Simulation summary

r2SCAN meta-GGA run on Ta4CN [P-3m1] finished: average DOS within approximately ±0.2 eV of the Fermi level = 0.355 states/eV per atom, orientationally averaged unscreened plasma frequency = 5.574 eV, unscreened plasma energy in the basal plane = 5.254 eV, ħω_p,c = 6.165 eV, (ρλ)_avg over directions = 11.23 10⁻¹⁶ Ω m², ρλ perpendicular to the c-axis = 12.37 10⁻¹⁶ Ω m²
r2SCAN meta-GGA run on Sr2Al2Si2P3N3 [P1] (remark: doubtful) finished: hole eff. mass (directional harmonic avg.) = 0.685 m_e
PET-MAD-S 1.6 (machine-learned potential) run on Rb2KTeH [P4/mmm] finished: average volume per atom = 33.1 Å³/atom
HSE06 hybrid DFT run on SrO2 [C2/c], at a pressure of 5 GPa finished: calculated lowest direct band-gap energy E_dir = 4.624 eV